Simulation summary

a-InGaZnO4, Zn atom (neighbours O at 2.08, 2.13, 2.15 and 2.15 Å; H at 1.58 Å; nearest metal Zn at 2.73 Å; 1.58 Å from the defect) at an O vacancy holding one H (charge -1; as H on metal; the missing O was bonded to 1 In and 3 Zn; nearest metals In at 1.4 Å, Zn at 2.2 Å, Zn at 2.4 Å, Zn at 3.0 Å and In at 3.2 Å); LAK on r2SCAN geometries (remark: such values missed their lab check; a learned potential made the glass; metals trap two of the electrons, and in HSE06 such forms are almost never as stable as charge +1; includes a lasting rearrangement of the glass); ⁶⁷Zn quadrupole coupling C_Q (eQV_zz/h): -24.1 MHz; asymmetry parameter η of the electric field gradient tensor: 0.82